Simulation summary

- pristine GaN(10-10), surface Ga atom (bonded to 3 N, and to Cl of the adsorbate; 0.1 Å below the adsorbate-free surface's top heavy atom) beside reacted SiH2Cl2 (split into ClH2Si (on Ga and N) and Cl (on Ga)), areal coverage of 1.01 per square nanometer: PBEsol ΔSCF on r2SCAN+rVV10 geometries (remark: its lab check passed, but had no case like this; other products may be lower) gallium 2p3/2 core-electron binding energy shift (ΔCEBE) from the same level in the substrate 0.42 eV
- amorphous InGaZnO4 with 6.9 OH per nm², surface Ga atom (bonded to 3 O, and to C of the adsorbate; 1.1 Å below the adsorbate-free surface's top heavy atom) beside intact adsorbed C2H4, coverage 0.86 per nm²: PBEsol ΔSCF on r2SCAN+rVV10 geometries (remark: its lab check passed, but had no case like this; one small patch, and a learned potential made the glass; the surface is metastable, as it has a lower form; a bond of the surface opens) gallium 2p3/2 core-electron binding energy shift (ΔCEBE) from the same level in the substrate 0.10 eV
- pristine GaAs(110), surface Ga atom (bonded to 3 As, and to O of the adsorbate; 0.5 Å below the adsorbate-free surface's top heavy atom; one of 2 alike) beside the adsorbed product of the step MoO2Cl2 → MoO2Cl* + Cl*, areal coverage of 0.74 per square nanometer: HSE06 ΔSCF on r2SCAN+rVV10 geometries (remark: its lab check passed, but had no case like this; the product may have lower forms) gallium 2p3/2 core-electron binding energy shift (ΔCEBE) from the same level in the substrate 0.09 eV
- bare β-Ga2O3(010), surface Ga atom (bonded to 3 O, and to Cl of the adsorbate; 0.1 Å above the adsorbate-free surface's top heavy atom; one of 2 alike) beside the adsorbed product of the step HfCl4 → HfCl3* + Cl*, coverage 0.73 per nm²: HSE06 ΔSCF on r2SCAN+rVV10 geometries (remark: its lab check passed, but had no case like this; the surface is metastable, as it has a lower form; the product may have lower forms) gallium 2p3/2 core-electron binding energy shift (ΔCEBE) from the same level in the substrate 0.15 eV